Calculated properties

With optB88-vdW//rev-vdW-DF2, we obtain for the reaction CH3CO* → CH2CO* + H* on Ru(0001) (remark: the same calculation in rev-vdW-DF2 missed its lab check) an activation energy from the adsorbed reactant of 0.56 eV.
With RPBE//rev-vdW-DF2, we obtain for the reaction MoCp2* → Mo(cyclo[CCHCHCHCH])(Cp)* + H* on Si-terminated Mo3Si(110) an activation energy from the adsorbed reactant of 0.19 eV.
With r2SCAN+rVV10//rev-vdW-DF2, we obtain for *MoF₅ → *MoF₄ + *F on Mo(110) predosed with boron to 23.2 atoms nm⁻² (1.12 nm² surface supercell) (remark: the same calculation in rev-vdW-DF2 missed its lab check on clean surfaces' barriers; a ligand has nearly left the adsorbed molecule; the saddle has no imaginary mode on a rigid slab) an activation energy from the adsorbed reactant of 0.11 eV.
With optB88-vdW//rev-vdW-DF2, we obtain for cleavage of hydrogen from surface-bound C₂H₂, with CHC and H both staying adsorbed, on NiSi₂(111) terminated by silicon (remark: the same calculation in rev-vdW-DF2 missed its lab check) an activation energy from the adsorbed reactant of 1.56 eV and a transition-state energy relative to the gas-phase reactant of -0.30 eV.
With rev-vdW-DF2, we obtain for ring cleavage of surface-bound cyclo[C(CH₃)(O)CHCHCHCH] to give the open-chain species CH₃C(O)CHCHCHCH* on Ir(111) (remark: this method missed its lab check) an activation energy from the adsorbed reactant of 0.75 eV.
Calculations on the reaction Ru(tmm)(CO)3* → Ru(tmm)(CO)2* + CO* on Al-terminated RuAl(100) (tmm: trimethylenemethane) with RPBE//rev-vdW-DF2 (remark: DFT didn't follow the whole path) yield an activation energy from the adsorbed reactant of 0.76 eV and a transition-state energy relative to the gas-phase reactant of 0.50 eV.
Calculations on the surface reaction cyclo[C(CH₂CH₃)CH₂CH₂CH₂CH₂]* → cyclo[C(CH₂CH₃)CH₂CH₂CH₂CH]* + H* on a δ-Ni₂Si(100) surface terminated by Ni (axes chosen so that b < a < c) with rev-vdW-DF2 (remark: this method missed its lab check) yield an activation energy from the adsorbed reactant of 0.02 eV.
With r2SCAN+rVV10//rev-vdW-DF2, we obtain for cleavage of bromine from surface-bound AlBrI₂, with AlI₂ and Br both staying adsorbed, on Al₃Ta(110) terminated by aluminum (remark: the same calculation in rev-vdW-DF2 missed its lab check) an activation energy from the adsorbed reactant of 0.43 eV and a transition-state energy relative to the gas-phase reactant of -2.26 eV.
Calculations on Br loss from Ta(NH₂)Br₂* to give Ta(NH₂)Br* and Br* on the N-terminated (10-11) facet of epsilon-TaN with rev-vdW-DF2 (remark: this method missed its lab check) yield an activation energy from the adsorbed reactant of 0.04 eV.
With RPBE//rev-vdW-DF2, we obtain for NH₂_ad → NH_ad + H_ad on RhSi(011) (MnP-type, Si-terminated, axes b < a < c) an activation energy from the adsorbed reactant of 2.00 eV.
Calculations on the reaction Mo(NH2)F* → MoF* + NH2* on Mo/N-terminated β-Mo2N(001) with RPBE//rev-vdW-DF2 yield an activation energy from the adsorbed reactant of 0.87 eV.
With r2SCAN+rVV10//rev-vdW-DF2, we obtain for CCHCHCHCCHC* dissociation into CHCCHCHCHC* and C* on Rh(211) (remark: the same calculation in rev-vdW-DF2 missed its lab check; the slab's lower magnetic state isn't used) an activation energy from the adsorbed reactant of 1.32 eV.
With r2SCAN+rVV10//rev-vdW-DF2, we obtain for the reaction Ni(tmeda)* → Ni* + tmeda* on Al/Ni-terminated NiAl(110) (tmeda: tetramethylethylenediamine) (remark: the same calculation in rev-vdW-DF2 missed its lab check; DFT didn't follow the whole path) an activation energy from the adsorbed reactant of 1.11 eV.
With RPBE//rev-vdW-DF2, we obtain for the reaction CH3C(CH3)NH* → CH3C(CH3)N* + H* on W(110) an activation energy from the adsorbed reactant of 0.63 eV and a transition-state energy relative to the gas-phase reactant of -0.38 eV.
With optB88-vdW//rev-vdW-DF2, we obtain for the elementary reaction HCN* → CH* + N* on Si-terminated MoSi₂(112) (tetragonal phase) at a preadsorbed Si coverage of 16.9 nm⁻² (1.24 nm² surface supercell) (remark: the same calculation in rev-vdW-DF2 missed its lab check on clean surfaces' barriers; the surface itself rearranges; the layer rearranges into a lower form than its reference; the layer has a lower arrangement that the search missed; the barrier may be too high, as the path starts above the reactants' lowest state; counts from the reactant's rearranged layer; the top may be too high, as its layer is in a higher form than the reactant's) an activation energy from the adsorbed reactant of 1.15 eV and a reverse activation barrier from the separately adsorbed products of 1.59 eV.
With optB88-vdW//rev-vdW-DF2, we obtain for cyclo[C(CH₂CH₃)CH₂CH₂CH₂CH]* + * → cyclo[C(CH₂CH₃)CH₂CH₂CHCH]* + H* on NiSi(111) (Ni/Si-terminated) (remark: the same calculation in rev-vdW-DF2 missed its lab check) an activation energy from the adsorbed reactant of 1.25 eV and a transition-state energy relative to the gas-phase reactant of -0.45 eV.
With rev-vdW-DF2, we obtain for the reaction SiH2F* → SiH2* + F* on Co/Si-terminated CoSi(100) (remark: this method missed its lab check) an activation energy from the adsorbed reactant of 0.50 eV.
Calculations on the decomposition of chemisorbed or physisorbed AlCl₂F to surface-bound AlClF and Cl on Al/Co-terminated CoAl(110) with rev-vdW-DF2 (remark: this method missed its lab check) yield an activation energy from the adsorbed reactant of 0.08 eV and a transition-state energy relative to the gas-phase reactant of -1.96 eV.
With RPBE//rev-vdW-DF2, we obtain for the reaction CH3C(C)CCH3* → CH3C(C)CCH2* + H* on Ru/Si-terminated CsCl-type RuSi(110) an activation energy from the adsorbed reactant of 0.94 eV.
With optB88-vdW//rev-vdW-DF2, we obtain for the loss of Cl from Al(N(CH₃)₂)3Cl* to form Al(N(CH₃)₂)3* + Cl* on the IrAl(110) facet with a mixed aluminum–iridium top layer (remark: the same calculation in rev-vdW-DF2 missed its lab check) an activation energy from the adsorbed reactant of 1.30 eV.
With r2SCAN+rVV10//rev-vdW-DF2, we obtain for the reaction Al(CH3CH(CH2)CH3)(dmap)* → Al(dmap)* + CH3CH(CH2)CH3* on Al-terminated θ-CuAl2(001) (dmap: 1-dimethylamino-2-propoxide) (remark: the same calculation in rev-vdW-DF2 missed its lab check) an activation energy from the adsorbed reactant of 0.60 eV.
With optB88-vdW//rev-vdW-DF2, we obtain for the reaction NbBr5* → NbBr4* + Br* on Si-terminated NbSi2(10-12) (remark: the same calculation in rev-vdW-DF2 missed its lab check; it probably has a faster way to split) an activation energy from the adsorbed reactant of 0.13 eV and a transition-state energy relative to the gas-phase reactant of -2.61 eV.
Calculations on the reaction AlH(dmap)* → Al(dmap)* + H* on Cu(111) (dmap: 1-dimethylamino-2-propoxide) with RPBE//rev-vdW-DF2 yield an activation energy from the adsorbed reactant of 0.08 eV.
Calculations on SiH₃* dissociation into SiH₂* and H* on the Si-terminated C49-TiSi₂(021) surface (a < c < b) with rev-vdW-DF2 (remark: this method missed its lab check) yield an activation energy from the adsorbed reactant of 0.55 eV.
Calculations on SiO(a) → O(a) + Si(a) on the Mo₅Si₃(110) surface terminated by Si with r2SCAN+rVV10//rev-vdW-DF2 (remark: the same calculation in rev-vdW-DF2 missed its lab check) yield an activation energy from the adsorbed reactant of 0.44 eV and a transition-state energy relative to the gas-phase reactant of -2.18 eV.
Calculations on the reaction O2* → 2 O* on Si-terminated IrSi(011) (axes b < a < c) with r2SCAN+rVV10//rev-vdW-DF2 (remark: the same calculation in rev-vdW-DF2 missed its lab check; it probably has a faster way to split) yield an activation energy from the adsorbed reactant of 0.05 eV and a transition-state energy relative to the gas-phase reactant of -2.11 eV.
With optB88-vdW//rev-vdW-DF2, we obtain for the dissociation of adsorbed CH₂NH₂ into adsorbed CH₂ and NH₂ on the Si-terminated (112) surface of tetragonal WSi₂ (remark: the same calculation in rev-vdW-DF2 missed its lab check) an activation energy from the adsorbed reactant of 0.96 eV.
Calculations on the reaction Ti(N(CH3)2)Cl2* → TiCl2* + N(CH3)2* on Al-terminated γ-TiAl(110) with RPBE//rev-vdW-DF2 (remark: may include the slab's own magnetism) yield an activation energy from the adsorbed reactant of 0.82 eV.
Calculations on the formation of surface-bound cyclopentadiene and H* from cyclo[CH₂CH₂CHCHCH]* on Al₃Sc(111) terminated by both aluminum and scandium with r2SCAN+rVV10//rev-vdW-DF2 (remark: the same calculation in rev-vdW-DF2 missed its lab check) yield an activation energy from the adsorbed reactant of 0.39 eV.
Calculations on CoH(PF₃)₂* → CoH(PF₃)* + PF₃* on Si-terminated CoSi₂(111) with RPBE//rev-vdW-DF2 yield an activation energy from the adsorbed reactant of 0.63 eV.